adsorbed AlCl3 on TMS-capped α-cristobalite SiO2(101), 2.4 O-TMS/nm² and 2.4 OH/nm² (molecular adsorption, coverage 0.61 nm⁻²) was studied in RPBE-D3//r²SCAN+rVV10 (remark: not checked against measurements; distant slab atoms move, so it may depend on the cell's size; one of several forms of this termination), where its adsorption energy relative to ½ Al2Cl6 equals -0.62 eV. Within r²SCAN with HSE06 band edges, substitutional Er in diamond (C) (remark: this method missed its lab check) is found to have a highest thermodynamically stable charge state of 2 e and a lowest stable charge state q of -1 e. Within DD-r²SCAN, a Na-on-In substitution (Na_In) in bixbyite indium sesquioxide (most stable configuration of each charge state) (remark: not checked against measurements) is found to have a relaxation volume ΔV_rel of the 0 charge state of 2.2 Å³, a lower bound over defect orientations of the formation energy change per unit tensile biaxial strain in the (001) plane, defect charge 0 of -97 meV/%, a biaxial strain coefficient of the defect formation energy ((001) plane, tensile positive), highest value over all orientations, charge state 0 of 101 meV/%, a minimum ∂E_form/∂ε over orientations, uniaxial tension along [110] with lateral relaxation, charge state 0 of -34 meV/% and a strain sensitivity of the defect formation energy under [110] uniaxial tensile stress, signed maximum over orientations (q = 0) of 83 meV/%. Within DFT (LDA), polar orthorhombic (Pca21) ZrO2 with Ca on 3.12% of the cation sites and compensating vacancies on 1.56% of the O sites ((001) film at 0% biaxial strain, one quasi-random Zr31CaO63 cell, lowest unconstrained path found for polarization reversal in 32 formula units) (remark: not checked against measurements) is found to have a ferroelectric switching barrier of 23.2 meV per formula unit. Within RPBE-D3//r²SCAN+rVV10, adsorption of O3 on bare hexagonal La2O3(0001) (molecular adsorption, coverage 0.83 nm⁻²) is found to have an electronic adsorption energy ΔE_ads, exothermic negative of -0.53 eV. AlO* dissociation to Al* and O* on the Mo(321) surface was studied in rev-vdW-DF2 (remark: this method puts whole depositions too far uphill), where its reaction energy relative to isolated adsorbed species, without coadsorbate interactions equals 0.14 eV. Within r²SCAN-D4//ωB97X-D3(BJ), the reaction BCl(NH2)(g) + e⁻ → BCl(g) + NH2⁻(g) (remark: not checked against measurements) is found to have a minimum energy thermochemically required for the reaction at 0 K of 3.79 eV. Within r²SCAN+rVV10 on r²SCAN geometries, one impact of a neutral 5 eV F atom on clean monoclinic HfO2(-111) surface (incident along the normal, on a line that passes 0.80 Å from O 1.2 Å below the top and 1.59 Å from Hf 1.2 Å below the top, slab at 0 K) (remark: not checked against measurements; one trajectory, not a mean) is found to have a lasting energy change (of the relaxed slab holding the F and whatever left it, at rest, over the untouched slab and the free projectile) of -3.11 eV. The reaction Al* + 3 Hhfac(g) → Al vacancy holding 3 H + Al(hfac)3(g) at a top Al atom (originally bonded to 3 O) on bare α-Al2O3(0001) (1.37 nm² cell) was studied in RPBE//r²SCAN+rVV10 (remark: r2SCAN+rVV10 missed its lab check on which materials etch), where its overall reaction energy per atom removed equals -2.31 eV. Within DD-PBE0 on HSE06 geometries, the B-Cr pair (B_Si–Cr_i) in Si (elemental silicon) (charge +1, spin 2, about Cs symmetry, nucleus: Si with 4 Si at 2.35 to 2.36 Å, 4.81 Å from the atom with the most spin, mean of 3 alike) is found to have a N↑ − N↓ in the atom's Voronoi cell of 0.023 electrons. thermal ALD of IrSi on Si-terminated IrSi(011) (b < a < c) using Ir(Me-amd)(CO)2 followed by SiH3CH3 (doses: 10 Pa for 2 s then 100 Pa for 10 s, with 5 s purges, Me-amd: N,N'-dimethylacetamidinate) was studied in a mean-field microkinetic model on RPBE//rev-vdW-DF2 (worse than guessing on published processes) (remark: this model missed its lab check; growth from the precursor alone may be false; the precursor already loosens a ligand as it lands; the model has no sink for the precursor's carbon, so any that stays limits growth; no growth of IrSi, with solid C favoured; that may be false, as this functional puts deposition too far uphill; not yet steady), where its net areal density of Ir atoms added per cycle at 200 °C equals 0.0076 atoms/nm² and its net areal density of Si atoms added per cycle at 200 °C equals 0.011 atoms/nm². Within DFT-r2SCAN, an H atom (neighbours In at 1.73 Å (which has 4 O), Ga at 1.89 Å (4 O); nearest O at 2.35 and 2.48 Å) at interstitial H (charge -1; as H on metal; nearest metals In at 1.7 Å, Ga at 1.9 Å, Ga at 2.9 Å, In at 3.4 Å and In at 3.5 Å) in a-InGaZnO4 (remark: such values missed their lab check, which had only other elements; a learned potential made the glass; usually not the lowest form at this charge) is found to have a ²H quadrupolar coupling constant (C_Q) of 0.093 MHz and an EFG asymmetry parameter η of 0.04.